DFT results

When LuFeB$_{4}$ [Pbam] is calculated with DFT-r2SCAN, the density of states at the Fermi level is 0.19 per eV per atom.
When CaPd$_{4}$Sn$_{6}$ [I-42m] is calculated with DFT-r2SCAN, the density of states at the Fermi level is 0.53 per eV per atom.
We ran DFT-r2SCAN on Cr$_{2}$FeGe [Ama2] and found that its density of states at the Fermi level is 0.54 per eV per atom.
We ran DFT-r2SCAN on Nb$_{2}$PtGa [Pmmm] and found that its density of states at the Fermi level is 0.66 per eV per atom.
When TaRhPt [Imm2] is calculated with DFT-r2SCAN, the density of states at the Fermi level is 0.60 per eV per atom.
We ran DFT-r2SCAN on PdAg$_{8}$ [I4/mmm] and found that its density of states at the Fermi level is 0.24 per eV per atom.
When LaFe4Si4 [I4/m] is calculated with DFT-r2SCAN, the density of states at the Fermi level is 0.66 per eV per atom.
When MgPdAl [Pnma] is calculated with DFT-r2SCAN, the density of states at the Fermi level is 0.32 per eV per atom.
We ran DFT-r2SCAN on Y$_{3}$FeSe [P2$_{1}$/m] and found that its density of states at the Fermi level is 0.52 per eV per atom.
We ran r2SCAN+rVV10 on La$_{3}$PtSe$_{2}$ [Immm] and found that its density of states at the Fermi level is 0.82 per eV per atom.
When La$_{3}$AlGe [C2/m] is calculated with DFT-r2SCAN, the density of states at the Fermi level is 0.50 per eV per atom.
When HfNb$_{2}$Be$_{9}$ [R-3m] is calculated with DFT-r2SCAN, the density of states at the Fermi level is 0.32 per eV per atom.
We ran DFT-r2SCAN on Ti$_{4}$Rh$_{3}$Cu$_{4}$ [Immm] and found that its density of states at the Fermi level is 0.59 per eV per atom.
When Ca$_{2}$AuZn$_{6}$ [P-3m1] is calculated with DFT-r2SCAN, the density of states at the Fermi level is 0.48 per eV per atom.
When Y$_{6}$AlSe$_{3}$S$_{2}$ [C2/m] is calculated with DFT-r2SCAN, the density of states at the Fermi level is 0.40 per eV per atom.
When Sc5As2Se [Pnma] is calculated with DFT-r2SCAN, the density of states at the Fermi level is 0.65 per eV per atom.